CsH2PO4 (P2_1/m)
functional: DFT-PBE
average distance d_avg from Cs to the 17 nearest atoms: 3.414 Å